Computed values

[r²SCAN] Ti4SnBiN2 in P-6m2, neutral Ti vacancy (site 1 of 2), 32-atom cell: average outward displacement of the defect's nearest neighbors = 0.094 angstrom, largest host-atom relaxation distance = 0.123 angstrom